Formula & Symmetry & Method & Total magnetic moment per atom [μB/atom] \\
\hline
ruthenium niobium oxide (RuNbO4) & #65 & rSCAN & 0.2 \\